Calculations on Pb₃SSe₂ (space group No. 164) with PBEsol0 yield a calculated smallest direct gap of 1.192 eV.
With GGA-PBEsol, we obtain for Co3Al4 (space group I4/mmm) (+0.75% biaxial strain in the (001) plane) a net magnetic moment of 0.3 μB/atom.
With GFN1-xTB (tight binding), we obtain for W₃MoS₈ (space group No. 44) (-1% biaxial strain parallel to (010)) (remark: doubtful: it relaxed to a cell whose proportions differ from the given one's by over 8%) a volume of 17 Å³/atom.
Calculations on V₃MoC₄ (space group No. 123) (using the V₃CrC₄ cell parameters) with GFN1-xTB (tight binding) yield an elastic constant C44 of 80.25 GPa, a Poisson's ratio (Hill average) of 0.318, a longitudinal speed of sound in a polycrystal of 8.214 km/s, a transverse speed of sound in a polycrystal of 4.245 km/s and an elastic Debye temperature of 700.0 K.
Calculations on Ba2BiSbO6 (space group R-3) (+1% biaxial strain in the (0001) plane, other dimensions held) with GW (G0W0 from HSE06) yield a calculated smallest direct gap of 4.458 eV and a median energy of the optical transitions of 9.033 eV.
With GGA-PBEsol, we obtain for Co₄NiAl₃ (space group No. 99) (applied [001]–[100] shear of +2.25%) a mean distance to the nearest neighbour of 2.379 Å, a shortest distance from Ni to its first shell of neighbours of 2.354 Å and a longest distance from Ni to its first shell of neighbours of 2.543 Å.
Calculations on Sc₃Rh₂Pt (space group No. 123) with MS-PBEl yield a volume of 17 Å³/atom.
Calculations on FeCo₃Ag (space group No. 63) (using the FePd₃Ag cell parameters) with GGA-PBEsol yield a mean distance to the nearest neighbour of 2.504 Å and a mean distance from the Co site to its 12 nearest neighbours of 2.711 Å.